{"formula": "rutile germanium(IV) oxide", "case": "Mn_{Ge}, charge -1, spin 2, about D2h symmetry, nucleus: Ge with 6 O at 1.81 to 1.92 Å, 3.45 Å from the atom with the most spin, mean of 4 alike", "xc": "r2SCAN on HSE06 geometries", "e²qQ/h of ⁷³Ge [MHz]": 32.3, "Voronoi spin population of the atom [electrons]": 0.005}